DFT results

Task: estimate the MACE-MPA-0 (machine-learned potential) result for Ti4ZnInO2 in P-6m2.
Answer: lowest zone-centre optic mode frequency (negative when imaginary) 65.57 1/cm

Task: estimate the DFT-r2SCAN result for Al1 Au2 Ta1 in P6₃/mmc.
Answer: average volume per atom 17.5 Å³ per atom